Computed values

Mg2SiGeAs4 [I-4] by r²SCAN => computed E_gap 1.46 eV
SrCuIn3 [I4mm, no. 107], cell parameters taken from LaCuIn3 by r²SCAN => computed E_gap 0.00 eV
MgAgInGa [Cm, no. 8] by LDA => computed E_gap 0.00 eV
BaAg2Sn2 [I4/mmm], -0.75% biaxial strain in the (100) plane by TM => computed E_gap 0.00 eV
CuAg2C3N3S3 [Cm, no. 8] by LDA => computed E_gap 1.85 eV
KInMo2O8 [P-3m1, no. 164] by r2SCAN0 => computed E_gap 6.77 eV
MgSO4 [I-4, no. 82], uniaxial strain ε = +1% along [001] by HSE06 => computed E_gap 7.40 eV
Zn2SnPbSb4 [I-4, no. 82], at a pressure of 6 GPa by optPBE-vdW => computed E_gap 0.00 eV
Ta4W2Ti3 [P-3m1], on the lattice of Ta4W2Mo3 by WC => computed E_gap 0.00 eV
LiHfPdGa [F-43m, no. 216] by HSE06 => computed E_gap 1.12 eV
K2GeBr4 [C2/m], on the lattice of K2SnBr4 by r2SCANh => computed E_gap 3.12 eV
LaCuS2 [Pmma, no. 51] by HSE06 => computed E_gap 1.02 eV